crystal, space group, theory, remark, highest optical phonon frequency at Γ [cm-1]
ordered CGe0.5Si4.5, "P3m1, no. 156", PET-MAD-S 1.6 (machine-learned potential), without LO-TO splitting, 755